Formula & Space group & Case & Method & Theoretical band gap [eV] \\
\hline
(100) Ta$_{3}$Mo surface & C2/m & slab thickness = 13.8 Å & HSE & 0.00 \\
(010) PdAu$_{2}$Sn$_{4}$ surface & C2/m & slab thickness = 8.3 Å & GGA-PBEsol & 0.00 \\
(001) perovskite gadolinium indate surface & - & slab thickness = 8.3 Å & r²SCAN & 2.37 \\
ScRu2Bi & - & (110) film, about 9 Å thick & WC & 0.00 \\